We ran r2SCAN+rVV10 with HSE06 band edges on the Os (0001)/Ga2O3 (100) (β-gallia type) interface and found that its n-SBH is 0.33 eV.

We ran r2SCAN meta-GGA on the Hf5Si3/Si (110) metal-semiconductor junction, with W segregated at the interface and found that its interface energy per unit area is 0.68 J/m².

When the InP3/4H-SiC (000-1) metal-semiconductor junction is calculated with r2SCAN meta-GGA, the interface energy per unit area is 1.58 J/m².

We ran r2SCAN+rVV10 with HSE06 band edges on a film of SrN6 (001) [Fddd] on BaGeO3 (001) [P212121] and found that its valence band offset ΔEv (positive if lower in BaGeO3) is 1.07 eV and its conduction band offset ΔEc (positive if lower in BaGeO3) is 0.48 eV.

When CaTiO3 (010) [Pnma] with a PtSn2 (111) [Fm-3m] overlayer is calculated with r2SCAN+rVV10 (remark: this method failed a lab check: work of separation), the work of separation (WoS) is 0.79 J/m².

We ran r2SCAN meta-GGA on the C49-TiSi2/Si (100) metal-semiconductor junction, with Se segregated at the interface and found that its interface energy per unit area is 1.21 J/m².

We ran r2SCAN with HSE06 band edges on the ZrIr2/GaN (0001) metal-semiconductor junction (remark: this method failed its lab check) and found that its n-SBH is 1.02 eV and its p-SBH is 2.14 eV.

We ran r2SCAN+rVV10 on I4/mcm Mo2B(211) on I4/mcm Mo5Si3(110) and found that its work of separation (WoS) is 4.78 J/m², its shortest distance across the interface is 2.12 angstrom and its Φ(Mo2B) − Φ(Mo5Si3) is 0.21 eV.